Simulation summary

1. Zn2BaSb2 [P-3m1], (11-20)-oriented surface, slab thickness = 4.5 Å: HSE06 electron affinity 2.49 eV
2. LaScNiS3 [P21/m], (010) surface, 5.6 Å film: HLE16 electron affinity 4.79 eV
3. ZnHgCdS3 [P2_1], (100)-oriented surface, slab thickness = 6.0 Å: HISS electron affinity 3.51 eV
4. Ga2Mg2S5 [P-3m1], 2D slab, 1L: TASK electron affinity 3.00 eV
5. HgTeCl [P-1], 2D slab, 1L: r2SCAN+D3(BJ) electron affinity 4.01 eV
6. CdMgSSe [P4/mmm], (110)-oriented surface, slab thickness = 8.2 Å: HSE06 electron affinity 4.56 eV
7. Al3BN2P2 [P3m1], (11-20)-oriented surface, slab thickness = 8.2 Å: PBEsol electron affinity 3.80 eV
8. SnZnO3 [Pnc2], (010)-oriented surface, slab thickness = 3.9 Å: PBEsol electron affinity 5.47 eV
9. AuSrAs [P-6m2], (11-20)-oriented surface, slab thickness = 4.4 Å: PBEsol electron affinity 3.04 eV
10. Al4PAsSb2 [P3m1], (11-20) surface, 4.1 Å film: optB88-vdW electron affinity 3.74 eV
11. MoSrO4 [P2_1/c], (001)-oriented surface, slab thickness = 3.5 Å: r2SCAN electron affinity 2.64 eV
12. Y2SrF8 [C2], (001)-oriented surface, slab thickness = 15.4 Å: r2SCAN electron affinity 1.07 eV
13. YLaGeSe [R3m], (11-20)-oriented surface, slab thickness = 8.4 Å: HSE06 electron affinity 3.42 eV
14. MoCs2O2S2 [C2/c], (001)-oriented surface, slab thickness = 8.7 Å: HSE06 electron affinity 2.58 eV
15. Cs2AgRhF6 [Fm-3m], (110) surface, 9.3 Å film: PBEsol electron affinity 4.42 eV
16. MgZn2P2 [P-3m1], (11-20) surface, 3.9 Å film: TASK electron affinity 2.52 eV
17. KGaPo2 [I4/mcm], (100) surface, 8.7 Å film: optB88-vdW electron affinity 3.86 eV
18. BiCa2F [P2_1/c], (001)-oriented surface, slab thickness = 6.9 Å: r2SCAN+SOC electron affinity 2.23 eV
19. Zn3BeS2Se2 [R3m], (11-20)-oriented surface, slab thickness = 5.7 Å: r2SCAN electron affinity 3.55 eV
20. Sr2SeBr2, 2D slab: LDA electron affinity 3.49 eV
21. GaInNAs [Pmc2_1], (110)-oriented surface, slab thickness = 9.9 Å: PBEsol electron affinity 4.52 eV
22. Bi2SrLi4 [R-3m], (11-20)-oriented surface, slab thickness = 7.2 Å: PBEsol electron affinity 3.61 eV
23. RbSb2Se4 [P-1], (001) surface, 9.3 Å film: HISS+SOC electron affinity 3.21 eV
24. Sb2SSe2 [R3m], 2D slab, 3-layer: LDA (remark: doubtful: the smearing may have much effect on the result) electron affinity 5.94 eV
25. SnAu2SrS4 [I222], (100)-oriented surface, slab thickness = 6.5 Å: PBEsol electron affinity 3.75 eV
26. CuAlTe2, neutral Te vacancy (site 1 of 2) in a sheet, 36-atom cell: HSE06 electron affinity 3.39 eV
27. ordered CdS0.75Se0.25 [C2/m], (010)-oriented surface, slab thickness = 7.7 Å: r2SCAN electron affinity 4.73 eV
28. ordered ZnS0.25Se0.75 [P3m1], (11-20)-oriented surface, slab thickness = 5.9 Å: r2SCAN electron affinity 3.33 eV
29. Ga2Ti2O7 [P21/c], (010) surface, 14.7 Å film: r2SCAN+D3(BJ)-ATM electron affinity 4.13 eV
30. Bi2ZnCaBa [Cmc2_1], (100)-oriented surface, slab thickness = 9.5 Å: vdW-DF3-opt1 electron affinity 3.37 eV
31. ZnSe [R3m], (11-20)-oriented surface, slab thickness = 8.0 Å: HISS electron affinity 3.32 eV [lab value: ZnSe (cubic, F-43m): electron affinity 4.09 eV]
32. CdHgZn3Te5 [R3m], (11-20) surface, 8.8 Å film: HSE06 electron affinity 3.57 eV